First-principles data

Q: What does DFT-PBEsol give for Mn₃Cd₂O₈ in No. 12?
A: The average Cd-site bond length (5 nearest neighbors) is 2.275 Å.